PBEsol predicts that MoCo2Al (P4/mmm) (on the lattice of NbCo2Al) has a computed bandgap energy of 0.00 eV. HSE06@PBE predicts that BeS (F-43m) (on the lattice of BeSe) has a computed bandgap energy of 4.36 eV. In experiments on unstrained BeS (F-43m), the band gap is 5.5 eV. GW (G₀W₀@PBE) gives rock-salt calcium monoselenide (at 6 GPa) a computed bandgap energy of 3.20 eV. When CaSe (NaCl type, Fm-3m) at ambient pressure is measured, the band gap is 3.85 eV (single crystal, 2 K, indirect, X conduction band to Γ valence band). PBEsol gives AlBNAs (R3m, no. 160) (+2.4% biaxial strain in the (10-10) plane, other dimensions held) (remark: doubtful: the gap is so narrow that the bands may be crossed or inverted) a computed bandgap energy of 0.07 eV.